Calculated properties

## thermal ALD MoSi$_{2}$ from MoBr$_{4}$ + SiHCl$_{3}$ + H$_{2}$ (in that order) on Mo/Si-terminated tetragonal MoSi$_{2}$(110), doses: 10 Pa for 2 s then 100 Pa for 10 s then 100 Pa for 10 s, with 5 s purges
a mean-field microkinetic model on RPBE//rev-vdW-DF2 (worse than guessing on published processes) results
remark: this model missed its lab check; growth from the precursor alone may be false; some by-products' volatility is assumed; a dose's limit may be the assumed depth at some temperatures
minimum temperature of the ALD window, scanned from 50 to 400 °C: 175 °C
upper edge of the ALD window within the scanned range of 50 to 400 °C: 350 °C

## thermal ALD Pt on Pt(111), pulse sequence PtF$_{6}$ → CH$_{3}$CH$_{2}$I → H$_{2}$, doses: 10 Pa for 2 s then 100 Pa for 10 s then 100 Pa for 10 s, with 5 s purges
a mean-field microkinetic model on r2SCAN+rVV10//rev-vdW-DF2 (worse than guessing on published processes) results
remark: this model missed its lab check
minimum temperature of the ALD window, scanned from 50 to 400 °C: 50 °C